Computed values

Formula; System; Method; Remark; Free-surface segregation energy from an interstitial site in bulk NiAl (negative if bound) (solute on the graphene fracture surface) [eV]
interstitial H at the coincidence interface of NiAl(110) with two sheets of graphene; one solute per 1.04 nm² of interface, 9:20 surface-cell match, rotation angle 30°, graphene under 0.8% and -1.2% in-plane strain; r2SCAN+rVV10; "not checked against measurements; an idealized interface, with no sites tried inside the graphene"; 0.77